Calculated properties

Within r²SCAN, a film, in (110) orientation, of Cd2ZnSe3 (approximately 8 Å in thickness, {21-30}-oriented in the parent hexagonal frame, sulfur in place of the outermost selenium) is found to have a valence band maximum below the vacuum level of 6.12 eV.